vdW-DF-C09 run on trigonal MoNV (P31m, no. 157) finished: density of states within about 0.2 eV of the Fermi level = 0.783 states/eV per atom
DFT (PBEsol) run on orthorhombic LuZr3 (Pmm2, no. 25) (remark: doubtful: the average over energy may be far from the value at the Fermi level itself, and can even change the other way) finished: density of states within about 0.2 eV of the Fermi level = 0.918 states/eV per atom, mean Fermi velocity = 2.649 10⁵ m/s
BLYP run on rhombohedral NPdTi2 (R3m, no. 160) finished: density of states within about 0.2 eV of the Fermi level = 0.897 states/eV per atom, mean Fermi velocity = 2.196 10⁵ m/s
r2SCAN meta-GGA run on tetragonal Bi2SnZn (I-42d, no. 122), +1.5% uniaxial strain along [001], other dimensions held finished: density of states within about 0.2 eV of the Fermi level = 0.060 states/eV per atom, energy relative to the unstrained cell = 1.410 meV/atom, uniaxial stress, positive in tension = 0.856 GPa